Calculated properties

When Ga₄Se₃S (P6̄m2, #187) (scheme: MBD-FI, parts: layers) is calculated with HSE06+TS (on r2SCAN+D3's structures), the exfoliation energy from HSE06 with the Tkatchenko–Scheffler correction is 20.2 meV/Å².